Computed values

Compound  Case  Functional  Remark  Result
hydroxylated α-cristobalite SiO2(101) (single silanols, 4.9 OH/nm²)  reaction O-SiH3* + iPrOH → O-SiH2(OiPr)* + H2 (co-reactant's ligand exchange; following O-H* + SiH3(NiPr2) → O-SiH3* + HNiPr2; the grafted Si is bonded to one O of the surface), 1.63 nm² supercell  transition-state theory on HSE06-D3(BJ)//r2SCAN+rVV10  r2SCAN+rVV10 missed its lab check on barriers; a higher saddle may lie on the way  decadic logarithm of the unimolecular rate constant (s⁻¹) for reaction of the adsorbed complex at 300 °C 0.0; decadic logarithm of the unimolecular rate constant (s⁻¹) for reaction of the adsorbed complex at 400 °C 1.7
otherwise adsorbate-free Ge(001)-(2×1)  reaction SiHCl2* → SiHCl* + Cl* (decomposition of an adsorbed fragment; the group's Cl moves to a surface Ge atom that is three or more bonds from its site, and its Si atom bonds to a surface Ge atom that is two bonds from its site) at the two atoms of one dimer (Ge-SiHCl2 and Ge-H), 2.56 nm² surface cell  transition-state theory on RPBE//r2SCAN+rVV10  r2SCAN+rVV10 missed its lab check on barriers; a state with two lone dangling bonds may have a lower, spin-polarized form; the reference surface relaxed to a lower form  log k (base 10, s⁻¹), 300 °C 2.5; log k (base 10, s⁻¹), 400 °C 4.0; log k (base 10, s⁻¹), 500 °C 5.2